Calculated properties

free-standing (010) slab of polar orthorhombic (Pca21) HfO2 with 4 cation layers, polarization axis c, lattice free to relax in plane, areas based on the as-cleaved geometry, adsorbate-free
functional: r2SCAN+rVV10
remark: not checked against measurements
mean QTAIM charge of the cations in cation plane 1 from the surface (top and bottom averaged): 2.57 e
mean QTAIM charge of the cations in cation plane 2 from the surface (top and bottom averaged): 2.65 e

vacuum-separated ZrO2 (100) slab containing 8 cation planes and constructed from the tetragonal structure (space group P42/nmc), hkl in the 3.6 × 3.6 × 5.2 Å cell setting, 1×2 surface supercell, pristine surfaces
functional: r2SCAN+rVV10
remark: not checked against measurements; it may have no barrier to the lower form; only metastable
mean cation Bader charge Q_B in cation layer 1 from the higher-vacuum-level side: 2.61 e
mean cation Bader charge Q_B in cation layer 2 from the higher-vacuum-level side: 2.66 e
mean cation Bader charge Q_B in cation layer 3 from the higher-vacuum-level side: 2.69 e
mean cation Bader charge Q_B in cation layer 4 from the higher-vacuum-level side: 2.68 e
mean cation Bader charge Q_B in cation layer 5 from the higher-vacuum-level side: 2.69 e
mean cation Bader charge Q_B in cation layer 6 from the higher-vacuum-level side: 2.68 e